- thermal ALD of ScSi on Sc/Si-terminated ScSi(010) (axes c < a < b) from Sc(Me-amd)3, then SiH3Cl, doses: 10 Pa for 2 s then 100 Pa for 10 s, with 5 s purges, Me-amd: N,N'-dimethylacetamidinate: a mean-field microkinetic model on RPBE//rev-vdW-DF2 (worse than guessing on published processes) (remark: this model missed its lab check; the model has no silicide that is richer in Si; the model has no sink for the precursor's carbon, so any that stays limits growth; no growth of ScSi; that may be false, as this functional puts deposition too far uphill) net GPC (Sc, 100 °C) 0.00 atoms/nm², net GPC (Sc, 200 °C) 0.00 atoms/nm², net GPC (Sc, 300 °C) 0.00 atoms/nm², net GPC (Sc, 400 °C) 0.00 atoms/nm²